Simulation summary

| compound | space group | functional | result |
|---|---|---|---|
| La<sub>8</sub>Li<sub>3</sub>Mn<sub>2</sub>O<sub>24</sub>Sb<sub>3</sub> | P-1 | r2SCAN+U | bulk elastic modulus 111 GPa |
| AsCaK<sub>8</sub>O<sub>24</sub>ReSrW<sub>4</sub> | P1 | G0W0@r2SCAN | smallest vertical quasi-particle gap at the G₀W₀ level with an r²SCAN reference 6.11 eV; energy difference between the lowest direct and fundamental quasiparticle gaps (G₀W₀, r²SCAN starting point) 0.04 eV |
| Mn<sub>2</sub>O<sub>5</sub>W | P-1 | r2SCAN+U | calculated min. direct gap 2.38 eV |
| In<sub>3</sub>O<sub>6</sub>Y | P2<sub>1</sub>/c | r2SCAN meta-GGA | magnetic moment 0.0 Bohr magnetons per atom |